Computed values

Pd8InGa2 (space group Immm) | r²SCAN | Bader partial charge averaged over Pd sites -0.27 e | Bader partial charge averaged over In sites 0.84 e | Bader partial charge averaged over Ga sites 0.66 e
AuSnTe3 (space group P-1) | r2SCAN+rVV10 | formation energy -0.08 eV/atom
Ba2In6Ga3 (space group P-62m) | r²SCAN | real part of the relative permittivity at 633 nm -2.3 | imaginary permittivity ε″ at 633 nm 32
Tl3RhO6 (space group R-3) | r²SCAN | volume 13.9 A^3/atom
LaGaSb2 (space group C2221) | r2SCAN+rVV10 | Fermi-level density of states g(EF) in the presence of SOC 0.22 per eV per atom
BiSbTeO6 (space group P-31c) | r²SCAN | modulus of rigidity (G) 37.3 GPa | Young's modulus E 102 GPa | Poisson coefficient 0.37 | mass density 7.09 g/cm^3 | B 121 GPa | universal anisotropic index 1.2
K2MgZn2Se4 (space group C2/m) | r2SCAN+rVV10 | elastic stiffness constant C11 55.8 GPa | elastic stiffness constant C12 18.7 GPa | elastic stiffness constant C13 18.2 GPa | elastic stiffness constant C22 86.6 GPa | elastic stiffness constant C23 16.9 GPa | elastic stiffness constant C33 60.9 GPa
Fe7B3 (space group P63mc) | r²SCAN | D(EF) 0.36 per eV per atom